Within DFT-PBEsol, ML NbOCl<sub>2</sub> (structure type: NbOI<sub>2</sub>) (at +4% strain along the metal-oxygen chain axis with the other axis held, uniform polarization reversal at fixed lattice) (remark: not checked against measurements) is found to have a switching barrier of 179.47 meV per 8-atom cell.